Computed values

Calculations on the (01-11) surface of hexagonal (P-3m1) La2O3 (bare surface, lowest-energy termination identified) with r2SCAN+rVV10 (remark: not checked against measurements) yield a γ_s of 0.93 J m-2.